DFT results

With DD-RSH-CAM, we obtain for Mo on Zn's site in Zn4SeS3 (P-43m) (an ordered alloy) an emission width at 300 K (hole capture at charge 0) of 0.34 eV.

Calculations on AlCpI adsorbed on Al-terminated Ni2Al3(10-11) with rev-vdW-DF2 (remark: this method missed its lab check) yield a formation energy (against Al(s), CH4(g), HI(g) and H2(g)) of 3.02 eV.

With PBEsol (partly with r2SCAN force constants) + T-matrix and Boltzmann transport, we obtain for a substitutional Mg impurity at the Ga site in alpha-Ga<sub>2</sub>O<sub>3</sub> (R-3c) (charge +1, no free-carrier scattering, 1e20 defects/cm³, averaged over directions) (remark: the same calculation in r2SCAN missed its lab check on dopants that give free carriers; the defect's scattering is probably a little low) a lattice thermal conductivity at 300 K (free paths limited by boundaries to 20 nm) of 5.12 W/(m K), a lattice thermal conductivity at 300 K (free paths limited by boundaries to 100 nm) of 7.61 W/(m K) and a lattice thermal conductivity at 300 K (free paths limited by boundaries to 1000 nm) of 11.0 W/(m K).

With BEEF-vdW + harmonic transition-state theory on rescaled rev-vdW-DF2 geometries and vibrations, we obtain for diffusion of subsurface O toward the Si-terminated ZrSi<sub>2</sub>(021) surface (axes c < a < b, the most weakly bound atom of an adsorbed layer of 4.9 O atoms/nm² (3 per cell), with the others left on the surface, from its most stable site up to 2.58 Å deep to that on the surface) (remark: not checked against measurements) a log10 of the rate constant in s⁻¹ (200 °C) of 5.4, a log10 of the rate constant in s⁻¹ (300 °C) of 6.7 and a log10 of the rate constant in s⁻¹ (400 °C) of 7.6.

With r2SCAN, we obtain for a Pt substitutional complexed with a Ga substitutional in c-Si (in its lowest form at each charge) a relaxation volume (charge 0) of 1.8 Å³, a slope of the formation energy with tensile biaxial strain in the (001) plane (charge 0, minimum over orientations) of -54 meV/%, a slope of the formation energy with tensile biaxial strain in the (001) plane (charge 0, maximum over orientations) of 6 meV/%, a slope of the formation energy with tensile strain under uniaxial stress along [110] (charge 0, minimum over orientations) of -75 meV/% and a slope of the formation energy with tensile strain under uniaxial stress along [110] (charge 0, maximum over orientations) of 24 meV/%.

With HSE06, we obtain for a substitutional Si impurity at the Cd site in zinc blende CdTe (with the pure elements as reservoirs) (remark: not checked against measurements) a formation energy with Fermi level in mid gap of 2.21 eV, a most stable charge with Fermi level in mid gap of 2 e, a formation energy with Fermi level at valence band top (charge +2) of 0.63 eV, a formation energy with Fermi level at valence band top (charge +1) of 1.64 eV and a formation energy with Fermi level at valence band top (charge 0) of 2.77 eV.

Calculations on a substitutional Cl impurity at the P site in cubic GaP (neutral, Cl relaxed off the site, 1e20 defects/cm³) with PBEsol (partly with r2SCAN force constants) + T-matrix and Boltzmann transport (remark: the same calculation in r2SCAN missed its lab check; rough, as an atom is too loosely held to be harmonic) yield a mean phonon-defect scattering rate from the mass change alone (0.5 THz) of 4.5e-05 ns⁻¹, a mean phonon-defect scattering rate from the mass change alone (1 THz) of 0.00080 ns⁻¹, a mean phonon-defect scattering rate from the mass change alone (1.5 THz) of 0.0050 ns⁻¹, a mean phonon-defect scattering rate from the mass change alone (2 THz) of 0.025 ns⁻¹ and a mean phonon-defect scattering rate from the mass change alone (3 THz) of 0.19 ns⁻¹.

Calculations on a Zn atom (bonded to 4 O at 1.89 to 2.12 Å) in amorphous oxide of In and Zn in the atomic ratio 5:1 (defect-free, quenched sample 5) with LAK on r2SCAN geometries (remark: such values missed their lab check; a learned potential made the glass; the sign means little, as η is near 1) yield a quadrupole coupling C_Q of ⁶⁷Zn of -15.4 MHz.